DFT results

| Formula | Symmetry | Case | Functional | Remark | Result |
|---|---|---|---|---|---|
| gaseous SnMe2F2 | - | name: difluorodimethyltin | binary-encounter-Bethe (BEB) theory on Hartree-Fock orbitals with an ωB97M-V threshold | not checked against measurements | total electron-impact ionization cross section at the peak 10.2 Å²; position of the maximum in the electron ionisation cross-section 88 eV |
| interstitial B at the Σ3 (112)[1-10] symmetric tilt grain boundary in fluorite CoSi2 | - | 1.04 nm² per solute atom | RPBE | not checked against measurements; the fracture surfaces are metastable | Rice-Wang change in work of separation per solute atom, solute at its most stable site on either fracture surface (negative if embrittling) -0.36 eV |
| molybdenum | Im-3m | C_i–C_i defect pair, supercell, N_sites = 108 | PBEsol on rescaled r2SCAN geometries | not checked against measurements; the interaction reaches far, so further shells and periodic images may matter | binding energy of the lowest-energy configuration found (positive = attractive) 0.374 eV |
| methyl-terminated amorphous SiO2 with residual OH (2.8 Si-CH3 and 1.4 OH per nm²), a model of SiOCH | - | reaction O-H* + RuCpEt(CO)2 → O-Ru(C5H5)(CO)2* + C2H6 (RuCpEt(CO)2 = dicarbonyl(cyclopentadienyl)(ethyl)ruthenium) at a full inhibitor layer of acetic acid (bound by AcOH + OH* → C2H3O2* + H2O; 0.7 per nm²), 1.45 nm² periodic slab model | HSE06-D3(BJ)//r2SCAN+rVV10 | not checked against measurements; one patch of a glass that a learned potential made; the slab may have a lower form | transition-state energy relative to the separated reactants 1.72 eV; barrier height measured from the adsorbed state 2.39 eV; ΔETS, inhibited minus uninhibited surface, each at its best site 0.93 eV; reaction energy with the products still adsorbed, referenced to the separated reactants -0.19 eV; net reaction energy with reactants and products at infinite separation 0.10 eV |
| gas-phase dissociative ionization e⁻ + BMe(OEt) → BMe⁺ + OEt + 2 e⁻ | - | - | CCSD(T)//ωB97X-D3(BJ) | not checked against measurements; a structure keeps a stray imaginary mode | thermochemical threshold at 0 K 13.46 eV |
| perovskite-structured BiScO3 | - | SG R3c, relaxed to stress = 0, apc ≤ bpc ≤ cpc, 1 domain, 0 K, const. strain | r2SCAN+rVV10 with PBEsol's Born charges and ε∞ | not checked against measurements; the cell is polar, so this may be a frozen ferroelectric's response | lowest principal static dielectric constant 28.4; second-largest principal static dielectric constant 49.4; static dielectric constant εs (largest principal component) 49.8 |
| diamond cubic Si | Fd-3m | In on Si's site next to Sn on Si's site, charge 0, spin 1/2, about C3v symmetry, nucleus: Si with 4 Si at 2.34 to 2.36 Å, 7.87 Å from the atom with the most spin, mean of 3 alike | PBEsol on HSE06 geometries | - | local spin population from Voronoi analysis 0.013 electrons |
| CuAu-I ordered InGaAs2 | P-4m2 | C migration by the interstitial mechanism, an ordered alloy, path: the lowest for long-range travel within one plane, charge +2 | DFT-PBEsol | not checked against measurements | E_mig 1.01 eV |
| reaction RuCl* → Ru* + Cl* on Al-terminated RuAl(100) precovered with 5.6 CH3 per nm² | - | periodic surface cell of 1.07 square nanometres | r2SCAN+rVV10//rev-vdW-DF2 | the same calculation in rev-vdW-DF2 missed its lab check on clean surfaces' barriers | activation barrier relative to the adsorbed reactant 0.08 eV; ETS − E(separately adsorbed products) 0.27 eV; change in apparent activation energy relative to the clean surface, both measured from the gas phase -0.49 eV |
| 3C-SiC | F-43m | Ag on C's site, charge +3, no free-carrier scattering, 1e20 defects/cm³ | r2SCAN + T-matrix and Boltzmann transport | this method missed its lab check on dopants that give free carriers | lattice thermal conductivity at 300 K with defect scattering from the mass difference only 202 W m-1 K-1 |
| polar Pca2₁ phase of HfO2 with 3.12 cat.% Gd and F on 1.56% of anion sites | - | stress-free, Hf31GdO63F SQS supercell, one configuration | DFT-HSE06 | - | average clamped static dielectric constant 20.8; static dielectric constant for E ∥ a (long axis), clamped cell 18.3; clamped static relative permittivity along b 22.4; static dielectric constant along the polar c axis at fixed strain 21.6 |
| first intermediate in the aqueous cleavage of the Ge-Ge bond of Ge(OH)3-GeH3 (a cluster model of germanium) by HF2⁻ | - | 3 further explicit waters, etchant at 1 mol/L, associative path; at this point: adduct | ωB97M-V/SMD//B3LYP-D4 | - | Ge-Ge Wiberg bond order (bond to the leaving group) 0.90; intrinsic atomic orbital (IAO) charge on the Ge center 1.37 e; intrinsic atomic orbital (IAO) charge of the departing germanium 0.24 e; Ge-F Wiberg bond order (new bond) 0.40 |